Calculated properties

At the ωB97M-V//ωB97X-D3(BJ) level, the gas-phase dissociative electron attachment e⁻ + GaCl3(NHMe2) → GaCl2(NHMe2)⁻ + Cl (remark: not checked against measurements) shows a thermochemical threshold energy at 0 K of 2.20 eV. At the r2SCAN+SOC + Boltzmann transport with a constant mean free path level, CsCl-type PdIn (r2SCAN-relaxed structure) (remark: the same calculation in r2SCAN missed its lab check) shows an ordinary weak-field Hall coefficient at 295 K (negative if electron-like) of 0.652 ×10⁻¹⁰ m³/C. At the r2SCAN+rVV10 level, HF adsorbed on GaN(10-10), with one NH2 on each top Ga and one H on each top N (coverage 1.01 per nm², intact) (remark: at best metastable, as a reacted form is lower in r2SCAN+rVV10) shows a shortest hydrogen bond (F-H···N, from the adsorbate's H to the acceptor) of 1.44 Å and a largest change in F-H bond length on adsorption of 0.116 Å. At the ωB97M-V//ωB97X-D3(BJ) level, the gas-phase dissociation InMe2(Me-amd)⁻ (rearranged) → InMe2 + Me-amd⁻ (Me-amd: N,N'-dimethylacetamidinato) (remark: not checked against measurements; the ion is at best metastable) shows a dissociation energy at 0 K of 1.59 eV. According to transition-state theory with Eckart tunneling on r2SCAN-D4//ωB97X-D3(BJ), the gas-phase protolysis Pt(MeCp)(CH3)3 + H2O2 → Pt(MeCp)(CH3)2(OOH) + CH4 (remark: the same calculation in ωB97M-V missed its lab check on rates) has a log10 of the rate constant in cm³ molecule⁻¹ s⁻¹ (100 °C, high-pressure limit) of -31.9, a log10 of the rate constant in cm³ molecule⁻¹ s⁻¹ (200 °C, high-pressure limit) of -28.4, a log10 of the rate constant in cm³ molecule⁻¹ s⁻¹ (300 °C, high-pressure limit) of -26.1 and a log10 of the rate constant in cm³ molecule⁻¹ s⁻¹ (400 °C, high-pressure limit) of -24.4. According to r2SCAN+SOC + Boltzmann transport with a constant mean free path, CsCl-type LaZn in Pm-3m (r2SCAN-relaxed structure) (remark: the same calculation in r2SCAN missed its lab check; the lattice has imaginary phonons at 295 K in one or more functionals) has an apparent carrier density from the size of the mean Hall coefficient at 295 K of 4.53 ×10²² cm⁻³ and a Hall mobility at 295 K per nm of mean free path of 1.12 cm²/(V s). According to DFT (PBEsol), polar orthorhombic (Pca21) ZrO2 with Y on 3.12% of the cation sites, Sc on 3.12% of the cation sites and compensating vacancies on 1.56% of the O sites (stress-free, one quasi-random Zr30YScO63 cell, single domain, axis 1 the long one and 3 along the polarization as counted from fluorite) (remark: not checked against measurements) has a piezoelectric constant d33 of -2.3 pm/V, a piezoelectric constant d31 of -1.7 pm/V, a piezoelectric constant d32 of -2.8 pm/V, a piezoelectric constant d15 of -2.6 pm/V, a piezoelectric constant d24 of 10.1 pm/V and a piezoelectric constant d33,f of a clamped film (along c) of -3.79 pm/V. At the ωB97X-D3(BJ) level, gaseous CaI2⁻ (doublet, anion of: calcium diiodide) shows a Hirshfeld charge on the Ca atom of -0.01 e, a Hirshfeld charge on each I atom of -0.49 e, a Hirshfeld spin population on the Ca atom of 0.93 and a Hirshfeld spin population on each I atom of 0.04. At the harmonic transition-state theory on rev-vdW-DF2 level, the reaction MoO2Br2* → MoO2Br* + Br* on Mo(110) precovered with 3.6 Br per nm² (1.12 nm² cell) (remark: this method missed its lab check on clean surfaces' barriers; the layer rearranges into a higher form than its reference, and a lower one may exist; it may split as it lands; the saddle has no imaginary mode on a rigid slab; may be too fast, as any rise to the separated fragments isn't counted) shows a log10 of the forward rate constant in s⁻¹ (200 °C) of 8.9, a log10 of the forward rate constant in s⁻¹ (300 °C) of 9.5 and a log10 of the forward rate constant in s⁻¹ (400 °C) of 10.0. According to r2SCAN-D4//PBE0-D3(BJ), the gas-phase reaction AlH2(iPr-amd) → AlH2(CH3) + CH3CH(CH3)NC(CH3)NCHCH3 (iPr-amd: N,N'-diisopropylacetamidinate) (remark: the same calculation in ωB97M-V missed its lab check on main-group barriers; the saddle lies below the separated products; a bond opens before this saddle, over an unknown barrier) has an activation enthalpy at 298 K (one step) of 204.4 kJ/mol. According to r2SCAN+rVV10, the reaction Mo(cht)(CO)3 → Mo(cht)(CO)2* + CO (Mo(cht)(CO)3 = tricarbonyl(cycloheptatriene)molybdenum) on Cu2O(100) with 5.6 bridging OH per nm² (a model of copper's native oxide) (1.43 nm² cell) has a length of the new Mo-O bond in the product of 2.26 Å. At the DFT (r2SCAN) level, D024 TiPt3 in P63/mmc (r2SCAN structure) shows a product ρλ of resistivity and mean free path (constant mean free path, along a) of 92.4 ×10⁻¹⁶ Ω m², a product ρλ of resistivity and mean free path (constant mean free path, along c) of 50.1 ×10⁻¹⁶ Ω m² and a product ρλ of resistivity and mean free path (constant mean free path, from the conductivity's mean over directions) of 72.1 ×10⁻¹⁶ Ω m².